Compound  Symmetry  System  Functional  Remark  Result
dissociation of adsorbed CH₃CH₂OH into adsorbed CH₃CHOH and H on CO-precovered Ru(0001) (9.8 CO per nm²)  -  1.02 nm² of surface per periodic cell  optB88-vdW//rev-vdW-DF2  the same calculation in rev-vdW-DF2 missed its lab check on clean surfaces' barriers; includes a transfer of charge that depends on the cell, and is probably overstated; the barrier may be too high, as the path starts above the reactants' lowest state  reverse activation barrier from the separately adsorbed products 1.18 eV
ZrSiO₄  I4₁/amd  N-on-O substitution neighboring a P-on-Si substitution, charge +1, spin 1/2, about Cs symmetry, nucleus: N with 1 P at 1.63 Å and 2 Zr at 2.26 to 2.33 Å, part of the defect and with the most spin  HSE06  -  net p spin on the atom (in its PAW sphere) 0.533 electrons
boron at a Σ = 17 (410)[001] symmetrical tilt boundary in an fcc copper bicrystal  -  lowest-energy interstitial site, one solute atom per 0.79 nm²  r2SCAN  this method missed its lab check  segregation energy from an interstitial site in bulk Cu (negative if bound) -1.56 eV
monoclinic HfO₂  -  Nb-on-Hf substitution neighboring a Sn-on-Hf substitution, charge +1, atom: Nb with 7 O at 1.93 to 2.27 Å, part of the defect  r²SCAN ΔSCF  such values missed their lab check, which had only other elements  core-level Nb 3d binding-energy shift (relative to Nb on Hf's site at charge +1) -0.11 eV; initial-state part of the Nb 3d shift (relative to Nb on Hf's site at charge +1) -0.12 eV; final-state (screening) part of the Nb 3d shift (relative to Nb on Hf's site at charge +1) 0.01 eV
the aqueous cleavage of the W-O bond of WO2(OH)-OWO2OH (a cluster model of WO3) by HF  -  1 further explicit water, etchant at 1 mol/L, a path on which the metal first binds the new group  ωB97M-V/C-PCM//B3LYP-D4  this method missed its lab check; the change with temperature is unreliable; the vibrations don't confirm a saddle; the metal has fewer neighbors than in many solids, so may react far more easily than its film; the metal may hold too few waters; ωB97M-V's barriers on metals are below measured ones; forms with a further bridge, which can be much lower, were left out  log10 of the Eyring rate per bond in s⁻¹ (80 °C, 1 mol/L of etchant) 5.4
amorphous gallium-zinc oxide (2:1 Ga:Zn)  -  Ga atom (bonded to 4 O; 2.71 Å from the defect) at an O vacancy holding one H (charge +1; as H on metal; the missing O was bonded to 2 Ga and 1 Zn; nearest metals Ga at 1.8 Å, Zn at 2.1 Å, Ga at 2.7 Å, Ga at 3.6 Å and Ga at 3.6 Å)  r2SCAN  such values missed their lab check; a learned potential made the glass  quadrupole coupling C_Q of ⁷¹Ga -13.4 MHz; field-gradient asymmetry η 0.86
HfS2 (P-3m1) with P on 2.08% of the S sites (6.2×10²⁰ cm⁻³)  -  layered bulk, neutral dopants in a periodic supercell, undoped r2SCAN+rVV10 lattice parameters, without SOC  TASK on r²SCAN+rVV10 geometries  not checked against measurements; the valence band edge is ill-defined  shift on doping of the lowest level into which the valence band edge splits (minority spin) -0.185 eV; spectral weight of the lowest level into which the valence band edge splits (minority spin) 30 %; shift on doping of the second-lowest level into which the valence band edge splits (minority spin) -0.001 eV; spectral weight of the second-lowest level into which the valence band edge splits (minority spin) 43 %; shift on doping of the third-lowest level into which the valence band edge splits (minority spin) 0.660 eV; spectral weight of the third-lowest level into which the valence band edge splits (minority spin) 23 %
gaseous NbF5(PMe3)  -  name: pentafluoro(trimethylphosphine)niobium  G0W0@ωB97X-D3(BJ)//ωB97X-D3(BJ)  not checked against measurements  binding energy of occupied level 1 (counted from the highest, with levels of like energy grouped) 10.4 eV; binding energy of occupied level 2 (counted from the highest, with levels of like energy grouped) 12.9 eV; binding energy of occupied level 3 (counted from the highest, with levels of like energy grouped) 13.7 eV; binding energy of occupied level 4 (counted from the highest, with levels of like energy grouped) 14.3 eV; binding energy of occupied level 5 (counted from the highest, with levels of like energy grouped) 14.3 eV; binding energy of occupied level 6 (counted from the highest, with levels of like energy grouped) 14.6 eV
Al-Hf compound Al₃Hf  I4/mmm  Hf self-interstitial, D0₂₂ phase  r2SCAN  this method missed its lab check on diffusion in compounds; its lowest form is Hf on Al's site plus Al interstitial; a lower path may exist  migration barrier (in the basal plane) 1.50 eV; activation energy of diffusion, formation plus migration (in the basal plane, stoichiometric crystal at 300 °C) 3.33 eV; migration barrier counted from the lowest metastable state on its path (in the basal plane) 0.68 eV; migration barrier (along c) 2.87 eV; activation energy of diffusion, formation plus migration (along c, stoichiometric crystal at 300 °C) 4.71 eV; migration barrier counted from the lowest metastable state on its path (along c) 2.77 eV
Ga interstitial in a-HfO₂  -  charge +3, Fermi level at the gap centre, ⟨lowest-energy site⟩ averaged over the simulation cells  r2SCAN  not checked against measurements; a learned potential made the glass  solution energy (against bulk Ga) -0.33 eV; solution energy (against a free Ga atom) -3.17 eV
TiSi₂ (titanium silicide)  Fddd  free-standing (010) nanofilm (thickness 0.62 nm), a the smallest lattice constant and c the largest, thickness 9 atomic layers, Si outermost on each face with the cut 0.72 Å above the next Ti layer, ordered one-sided adsorption of 4.9 F atoms per square nanometer on top, conduction parallel to [100] at 300 K  PBEsol on rescaled r²SCAN geometries  not checked against measurements  ballistic conductance per width 2.23 G₀/nm; ballistic conductance per cross-sectional area 0.281 ×10¹⁵ S/m²; ratio to the bulk's ballistic conductance per area 0.417; ratio to the bulk's conductivity (at the same constant relaxation time) 0.179; ratio to the clean film's ballistic conductance (along the same crystal direction) 0.558
interstitial O near the SiO₂/Si(110) interface  -  d = 1.7 Å into Si from interface 1, 2-fold Si coordination for q = 0, 2-fold for q = -2  HSE06  one site in one model; its rebonding leaves an atom further out short of a bond; the defect moves or rebonds away from this site; its depth differs with its charge; this method missed its lab check  effective correlation energy U (charge -1) -2.97 eV